Computed values

[r2SCAN] bixbyite In2O3 (Ia-3), interstitial Fe (remark: with the framework broken): Fe binding energy (one added atom) = -3.08 eV
[r2SCAN] Er2InTe (#166): average volume per atom = 28 Å^3/atom